First-principles data

At the r2SCAN ΔSCF on r2SCAN+rVV10 geometries level, a surface Si atom (bonded to 5 O; 2.0 Å below the adsorbate-free surface's top heavy atom) beside reacted CO2 (inserted into a surface Si-O bond) on dried a-SiO₂ with strained, exposed Si atoms and 1.4 free OH groups per nm² (surface concentration Γ = 0.69 nm⁻²) (remark: its lab check passed, but had no case like this; one small patch, and a learned potential made the glass; the surface is metastable, as it has a lower form; other products may be lower) shows a Si 2p3/2 core ionization energy (relative to the vacuum level of the surface with no adsorbate, calibrated using one experimental peak) of 109.55 eV, a Si 2p3/2 core-level shift with respect to the substrate line of 0.74 eV, a Si 2p3/2 XPS shift due to initial-state effects, measured from the substrate's own peak of 0.92 eV and a final-state term of ΔEB(Si 2p3/2) relative to the substrate peak of -0.18 eV.

At the PBEsol ΔSCF on r2SCAN+rVV10 geometries level, a surface Si atom (bonded to 3 Si, and to C of the adsorbate; 0.4 Å below the adsorbate-free surface's top heavy atom) beside intact adsorbed Co(CO)3(NO) on clean Si(100)-p(2×2) surface with asymmetric dimers (surface concentration Γ = 0.85 nm⁻²) (remark: its lab check passed, but had no case like this) shows a Si 2p3/2 core ionization energy (relative to the vacuum level of the surface with no adsorbate, calibrated using one experimental peak) of 104.65 eV and a Si 2p3/2 core-level shift with respect to the substrate line of 0.31 eV.

At the RPBE ΔSCF on r2SCAN+rVV10 geometries level, a surface Si atom (bonded to 3 Co and 3 Si; level with the surface's top heavy atom; one of 9 alike) of bare CoSi2(111), ending in a Si-Co-Si trilayer (remark: its lab check passed, but had no case like this) shows a Si 2p3/2 core-level binding energy (CLBE, Fermi-level reference, aligned to one measured peak) of 98.67 eV and a Si 2p3/2 core-level shift with respect to the substrate line of -0.82 eV.

At the HSE06 ΔSCF on r2SCAN+rVV10 geometries level, a surface Si atom (bonded to 3 N, and to C of the adsorbate; 1.2 Å below the adsorbate-free surface's top heavy atom) beside reacted AlMe3 (split into C2H6AlF (with F from the slab, with no bond to the surface) and CH3 (on Si)) on β-Si3N4(0001) with 6.0 F and 6.0 NH per nm² (surface concentration Γ = 0.67 nm⁻²) (remark: its lab check passed, but had no case like this; other products may be lower) shows a Si 2p3/2 core ionization energy (relative to the vacuum level of the surface with no adsorbate, calibrated using one experimental peak) of 106.69 eV and a Si 2p3/2 core-level shift with respect to the substrate line of -0.17 eV.

According to PBEsol ΔSCF on r2SCAN+rVV10 geometries, a surface Si atom (bonded to 4 Ni and Si, and to Cl of the adsorbate; 0.1 Å above the adsorbate-free surface's top heavy atom; one of 2 alike) beside reacted SOCl2 (split into OS (on Ni and Si) and 2 × Cl (on Si)) on bare Pnma-NiSi(010) (shortest cell edge along b) (surface concentration Γ = 0.89 nm⁻²) (remark: its lab check passed, but had no case like this; the thin slab distorts; the surface is metastable, as it has a lower form; other products may be lower) has a Si 2p3/2 core-level binding energy (CLBE, Fermi-level reference, aligned to one measured peak) of 99.96 eV and a Si 2p3/2 core-level shift with respect to the substrate line of 0.19 eV.